Calculated properties

gaseous Ir(O2CH)⁻, doublet, rearranged, anion of: (formato)iridium by ωB97M-V//ωB97X-D3(BJ) (remark: a ground state's spin is unsure) → Eel(quartet) − Eel(doublet) 0.04 eV
gaseous CoCp(C2H4)2⁺, doublet, cation of: (cyclopentadienyl)bis(ethylene)cobalt by r²SCAN-D4//ωB97X-D3(BJ) → Eel(quartet) − Eel(doublet) 0.81 eV
gaseous RuCpEt⁻, doublet, anion of: (cyclopentadienyl)(ethyl)ruthenium by PBE0-D3(BJ)//ωB97X-D3(BJ) → Eel(quartet) − Eel(doublet) 0.56 eV
gaseous TiF(NMe2)⁻, doublet, anion of: (dimethylamido)fluorotitanium by PBE0-D3(BJ)//ωB97X-D3(BJ) → Eel(quartet) − Eel(doublet) 0.17 eV
gaseous IrI3⁻, doublet, anion of: iridium triiodide by PBE0-D3(BJ)//ωB97X-D3(BJ) (remark: a ground state's spin is unsure) → Eel(quartet) − Eel(doublet) 0.04 eV
gaseous W(CO)2(PH3)⁺, doublet, cation of: dicarbonyl(phosphine)tungsten by ωB97M-V//ωB97X-D3(BJ) (remark: a ground state's spin is unsure) → Eel(quartet) − Eel(doublet) 0.07 eV
gaseous RuCl2(CO)2⁺, doublet, cation of: dicarbonyldichlororuthenium by ωB97M-V//ωB97X-D3(BJ) (remark: a ground state's spin is unsure) → Eel(quartet) − Eel(doublet) -0.07 eV
gaseous RhO3, name: rhodium trioxide by ωB97M-V//ωB97X-D3(BJ) (remark: spin-contaminated) → Eel(quartet) − Eel(doublet) 0.53 eV
gaseous RuClBr3⁺, doublet, cation of: tribromochlororuthenium by ωB97M-V//ωB97X-D3(BJ) → Eel(quartet) − Eel(doublet) 0.31 eV
gaseous Ir(OH)2, name: dihydroxoiridium by B2GP-PLYP-D3(BJ)//ωB97X-D3(BJ) (remark: a ground state's spin is unsure) → Eel(quartet) − Eel(doublet) 0.01 eV
gaseous PtO(OH), name: hydroxooxoplatinum by B2GP-PLYP-D3(BJ)//ωB97X-D3(BJ) (remark: spin-contaminated) → Eel(quartet) − Eel(doublet) 0.54 eV
gaseous RuF2Cl2⁺, doublet, cation of: dichlorodifluororuthenium by ωB97M-V//ωB97X-D3(BJ) → Eel(quartet) − Eel(doublet) 0.21 eV
gaseous Nb(OMe)3⁻, doublet, anion of: trimethoxoniobium by B2GP-PLYP-D3(BJ)//ωB97X-D3(BJ) (remark: spin-contaminated) → Eel(quartet) − Eel(doublet) 0.13 eV
gaseous RhH2Cl⁺, doublet, rearranged, cation of: chlorodihydridorhodium by PBE0-D3(BJ)//ωB97X-D3(BJ) (remark: a ground state's spin is unsure) → Eel(quartet) − Eel(doublet) 0.03 eV
gaseous WO2⁻, doublet, anion of: tungsten dioxide by PBE0-D3(BJ)//ωB97X-D3(BJ) → Eel(quartet) − Eel(doublet) 0.07 eV
gaseous IrCl(NH2), name: amidochloroiridium by PBE0-D3(BJ)//ωB97X-D3(BJ) (remark: a ground state's spin is unsure) → Eel(quartet) − Eel(doublet) 0.03 eV
gaseous HfCp(NMe2)⁻, doublet, anion of: (cyclopentadienyl)(dimethylamido)hafnium by ωB97M-V//ωB97X-D3(BJ) → Eel(quartet) − Eel(doublet) 0.64 eV
gaseous MoOClBr⁻, doublet, anion of: bromochlorooxomolybdenum by ωB97M-V//ωB97X-D3(BJ) → Eel(quartet) − Eel(doublet) 0.29 eV
gaseous IrHF3, name: trifluorohydridoiridium by PBE0-D3(BJ)//ωB97X-D3(BJ) → Eel(quartet) − Eel(doublet) 0.15 eV
gaseous Ni(NMe2)2⁺, doublet, cation of: bis(dimethylamido)nickel by ωB97M-V//ωB97X-D3(BJ) (remark: a ground state's spin is unsure; spin-contaminated) → Eel(quartet) − Eel(doublet) 0.06 eV
gaseous Mo(NtBu)F2⁻, doublet, anion of: (tert-butylimido)difluoromolybdenum by PBE0-D3(BJ)//ωB97X-D3(BJ) → Eel(quartet) − Eel(doublet) 0.22 eV
gaseous RuOBr2⁻, doublet, anion of: dibromooxoruthenium by r²SCAN-D4//ωB97X-D3(BJ) → Eel(quartet) − Eel(doublet) 0.06 eV
gaseous FeBr2(CO)4⁺, doublet, cation of: dibromotetracarbonyliron by B2GP-PLYP-D3(BJ)//ωB97X-D3(BJ) → Eel(quartet) − Eel(doublet) 0.83 eV
gaseous Fe(NO)2⁺, doublet, cation of: dinitrosyliron by r²SCAN-D4//ωB97X-D3(BJ) (remark: the quartet is spin-contaminated, so the true gap may differ much) → Eel(quartet) − Eel(doublet) 1.20 eV